First-principles data

compound & symmetry & case & theory & remark & result \\
\hline
trigonal WTaSSe₃ & P3̄m1 & under 4 GPa & r2SCAN+D3(BJ)-ATM+SOC & - & average volume per atom 19.4 Å3/atom \\
hexagonal TiCuLa₃S₇ & P6₃ & - & DFT-r2SCAN & - & average volume per atom 23.1 Å3/atom \\
tetragonal Ag₅Pt₃ & P4/mmm & - & DFT-PBEsol & without LO-TO splitting & ω_max(Γ) 185 cm^-1 \\
trigonal WTiS₃Se & P3m1 & with the lattice vectors of NbWS₃Se & r2SCAN-L & - & electronic DOS in a window of about ±0.4 eV centered on the Fermi energy 0.284 states/eV per atom \\